Calculated properties

According to r²SCAN, Ti substitution for Al at the coincidence-lattice interface between RhAl(110) and O-terminated α-quartz SiO₂(0001) (1 solute per 1.25 nm², 10:6 surface unit cell match, twist angle 0°, SiO₂ strain 0.9% and -1.1%) (remark: not checked against measurements; an idealized interface, with no sites tried inside the SiO2; the partner has distorted) has a min E_seg vs. substitutional solute in bulk RhAl (E_seg < 0: segregation favored) of -0.88 eV. According to r2SCAN on HSE06 geometries, Zn on Ga's site next to Zn on Ga's site in wurtzite GaN in P63mc (charge 0, spin 1, about Cs symmetry, nucleus: Ga with 4 N at 1.93 to 1.95 Å, 1.93 Å from the atom with the most spin) (remark: probably depends on the cell's size; the isotropic part lacks core polarization; in a test radical the isotropic part was over 25% off the all-electron value) has an isotropic hf interaction constant a of ⁶⁹Ga of -51.2 MHz and a ⁶⁹Ga anisotropic hyperfine parameter b (A∥ = a + 2b) of -0.61 MHz.